Simulation summary

Crystal & Space group & System & Functional & ²⁷Al C_Q [MHz] & net unpaired spin inside the atomic Voronoi polyhedron [electrons] \\
\hline
wurtzite aluminium nitride & P6_3mc, no. 186 & pair made of N-site O and Al-site Ti, charge -1, spin 3/2, about C1 symmetry, nucleus: Al with 1 O at 1.80 Å and 3 N at 1.86 to 1.88 Å, 3.21 Å from the atom with the most spin & PBEsol on HSE06 geometries & 6.78 & 0.016 \\